Tersoff (force field) predicts that SiGe (P-3m1, #164) ([0001] axis strained uniaxially by -3%) has an energy difference ΔE with respect to the unstrained lattice of 10.02 meV per atom and a uniaxial stress (tension positive) of -5.048 GPa. r2SCAN predicts that ZrVC2 (P4/mmm, #123) has a V/N of 11.1 Å^3/atom. PBE predicts that CoPtCu (P3m1, #156) (remark: not the ground state) has a ΔE_f of 0.03 eV per atom. r2SCAN+D3(BJ) gives Ga6Al2TeSe7 (P3m1, #156) (P = 4 GPa) a V/N of 23.0 Å^3/atom.